crystal & case & theory & ground-state q_Bader(Sn) [e] \\
\hline
m-HfO2 & C–Sn complex (CO–SnHf), charge +2, on the O site with 3 Hf at 2.04 to 2.14 Å, atom: Sn with 2 O at 2.02 to 2.13 Å and 1 C at 2.09 Å, part of the defect & r2SCAN & 1.21 \\
InP & C–Sn complex (CP–SnIn), charge 0, atom: Sn with 1 C at 2.18 Å and 3 P at 2.57 Å, part of the defect & r2SCAN & 1.15 \\